First-principles data

compound; case; method; remark; result
a-SiO2 (normal density, bond-switching model); reaction Si-O + HCl → Si-Cl + H-O of one molecule with one Si-O bond, arithmetic mean across 3 typical bonds; PBE0-D3(BJ) on r²SCAN+rVV10 geometries; "barely checked against measurements; the glass is a bond-switching model; probably about 0.2 eV too low, to judge by coupled cluster on molecules; at some sites the attacked bond doesn't fully break"; "transition-state energy relative to the gas-phase molecule and pristine glass 1.83 eV; E_act with respect to the molecule's most favorable state next to the bond 1.82 eV"
non-crystalline Y2Si2O7; reaction Si-O + NH3 → Si-NH2 + H-O of one molecule with one Si-O bond, single typical site, bond length 1.64 Å, target Si coordination: 4 O, leaving O coordination: 1 Si and 2 Y, angles to the bond at O: 121°, 128°; PBE0-D3(BJ) on r²SCAN+rVV10 geometries; "barely checked against measurements; a learned potential made the glass; other bonds change too; probably about 0.2 eV too low, to judge by coupled cluster on molecules; the search is unsure in glasses with a metal; the highest of 4 saddles; the H passes by way of another atom; a higher saddle may lie on the way"; transition-state energy relative to the gas-phase molecule and pristine glass 2.44 eV
non-crystalline InGaZnO4; reaction In-O + H2 → In-H + H-O of one molecule with one In-O bond, attack at In in 6-fold O coordination, breaking a typical 2.26 Å bond to O, which has 2 Zn and 2 In nearest neighbors and bond angles of 90°, 99° and 132° with that bond; rev-vdW-DF2 on r²SCAN+rVV10 geometries; "barely checked against measurements; a learned potential made the glass; probably about 0.2 eV too low, to judge by coupled cluster on molecules; the search is unsure in glasses with a metal; reducing the cations instead may be far more favourable"; "transition-state energy relative to the gas-phase molecule and pristine glass 1.72 eV; E_act with respect to the molecule's most favorable state next to the bond 0.77 eV"
Si0.5Ge0.5(100)-(2×1), with one Cl on each dimer atom; "etch step (*Si)GeCl3 + Cl(g) → *Si• + GeCl4(g) (Cl• breaking the last Ge-Si back bond, from the Ge side; once the site has reacted with 2 Cl2), at a site where one Ge atom starts bonded to Cl at 2.17, Cl at 2.17, Cl at 2.17, Si at 2.52 Å, 1.22 nm² cell"; HSE06-D3(BJ)//r²SCAN+rVV10 with a ωB97M-V cluster correction; "r2SCAN+rVV10 missed its lab check on barriers; includes the strain of a crowded layer; one random arrangement of the alloy; semilocal DFT tends to lower or remove radicals' barriers; without the halogen atom's spin-orbit coupling"; transition-state energy relative to the separated reactants 0.35 eV
non-crystalline Al3O3N; reaction Al-N + NH3 → Al-NH2 + H-N of one molecule with one Al-N bond, arithmetic mean across 2 typical bonds; r²SCAN on r²SCAN+rVV10 geometries; "barely checked against measurements; a learned potential made the glass; probably about 0.2 eV too low, to judge by coupled cluster on molecules; the search is unsure in glasses with a metal; the molecule may have easier ways to react; at some sites the attacked bond doesn't fully break; at some sites it includes a lasting rearrangement of the glass"; transition-state energy relative to the gas-phase molecule and pristine glass 3.68 eV
non-crystalline LaAlO3; reaction Al-O + H2 → Al-H + H-O of one molecule with one Al-O bond, attack on Al with 4 O ligands, at one bond of length 1.78 Å selected for a low TS, leaving O attached to 3 Al and 1 La at 91°, 92° and 175° relative to the bond; PBE0-D3(BJ) on r²SCAN+rVV10 geometries; "barely checked against measurements; a learned potential made the glass; probably about 0.2 eV too low, to judge by coupled cluster on molecules; the search is unsure in glasses with a metal; the attacked bond doesn't fully break"; "transition-state energy relative to the gas-phase molecule and pristine glass 0.82 eV; E_act with respect to the molecule's most favorable state next to the bond 0.89 eV"
amorphous Si40C44H60 (SiC:H, [H] = 42 at.%); reaction Si-CH3 + HBr → Si-Br + CH4 of one molecule with one Si-CH3 bond, search over bonds of this kind, lowest result; r²SCAN+rVV10; "barely checked against measurements; the glass is a bond-switching model; probably about 0.2 eV too low, to judge by coupled cluster on molecules; a higher saddle may lie on the way"; transition-state energy relative to the gas-phase molecule and pristine glass 0.75 eV
Ge(100)-(2×1), with one OH and one H on each dimer, and every OH on the same side of the row; etch step (*Ge)2(*GeH)Ge(OH) + HBr(g) → (*Ge)2(*GeH)GeBr + H2O(g) (HBr replacing OH), at the Ge that starts bonded to O at 1.80, Ge at 2.44, Ge at 2.45 and Ge at 2.52 Å, whose 1.80 Å bond breaks, 1.28 nm² cell; HSE06-D3(BJ)//r²SCAN+rVV10 with a ωB97M-V cluster correction; "r2SCAN+rVV10 missed its lab check on barriers; a higher saddle may lie on the way; the saddle covers only a later part of the step"; "transition-state energy relative to the separated reactants -0.67 eV; largest forward energy span between any two states of the reaction profile, including desorption 0.57 eV"
non-crystalline As2Se3; reaction Se-Se + HF → Se-F + H-Se of one molecule with one Se-Se bond, arithmetic mean across 3 typical bonds; r²SCAN+rVV10; "barely checked against measurements; a learned potential made the glass; probably about 0.2 eV too low, to judge by coupled cluster on molecules; many such bonds gave no path; at some sites the attacked bond doesn't fully break"; "transition-state energy relative to the gas-phase molecule and pristine glass 1.70 eV; E_act with respect to the molecule's most favorable state next to the bond 2.08 eV"
silicon-rich hydrogenated amorphous silicon nitride (SiN:H) with 13% H (modelled as Si52N56H16); reaction Si-Si + NH3 → Si-NH2 + H-Si of one molecule with one Si-Si bond, at one 2.6 Å bond picked for a low transition state, with the attacked Si bonded to 2 N and 2 Si, and the leaving Si to 1 N and 3 Si at angles of 109°, 112° and 126° to the bond; r²SCAN+rVV10; "barely checked against measurements; the glass is a bond-switching model; probably about 0.2 eV too low, to judge by coupled cluster on molecules; a higher saddle may lie on the way"; "transition-state energy relative to the gas-phase molecule and pristine glass 0.47 eV; E_act with respect to the molecule's most favorable state next to the bond 1.07 eV"
amorphous Nb2O5; reaction Nb-O + NH3 → Nb-NH2 + H-O of one molecule with one Nb-O bond, at one 3.39 Å bond picked for a low transition state, with the attacked Nb bonded to 5 O, and the leaving O to 2 Nb at angles of 113° and 134° to the bond; r²SCAN on r²SCAN+rVV10 geometries; "barely checked against measurements; a learned potential made the glass; other bonds change too; probably about 0.2 eV too low, to judge by coupled cluster on molecules; the search is unsure in glasses with a metal; the attacked bond doesn't fully break; counted from a lower form of the glass"; transition-state energy relative to the gas-phase molecule and pristine glass 0.21 eV
H-free amorphous silicon oxycarbide with 9 at.% C (Si42C10O64 model); reaction Si-O + HBr → Si-Br + H-O of one molecule with one Si-O bond, scission of one 1.67 Å bond chosen for its low-energy product, with 4 O around the attacked silicon and 2 Si subtending 133° at the leaving oxygen; r²SCAN+rVV10; "barely checked against measurements; the glass is a bond-switching model; probably about 0.2 eV too low, to judge by coupled cluster on molecules"; "transition-state energy relative to the gas-phase molecule and pristine glass 0.27 eV; E_act with respect to the molecule's most favorable state next to the bond 0.81 eV"